Computed values

r2SCAN+D3(BJ) predicts that 3R-MoSSe (space group R3m, No. 160) ((0001) biaxial strain, ε = +1.5%) has a unit-cell parameter a of 3.286 angstrom, a lattice constant c of 18.75 angstrom, a ρ of 5.881 g/cm3, an average nearest-neighbor distance of 2.457 angstrom, a minimum distance from Se to its nearest neighbors of 2.531 angstrom and a maximum distance from Se to its first-shell neighbors of 2.531 angstrom.
PET-OMAD-S (machine-learned potential) predicts that Hg3STe2 (space group Imm2) has a ΔH_f of -0.14 eV atom⁻¹.